When C-site Se in 4H-SiC (polytype 4H, site C_h, charge state 0) is calculated with HSE06 hybrid DFT (remark: from a small supercell, whose images affect the defect strongly), the Se–Si interatomic distance (3 closest Si neighbours) is 2.23 Å, the Se–Si bond-stretching force constant (3 nearest Si neighbours) is 11.8 eV/Å², the distance between Se and its 4th closest Si neighbour is 2.43 Å and the bond-stretching force constant k between Se and its 4th closest Si atom is 3.8 eV/Å².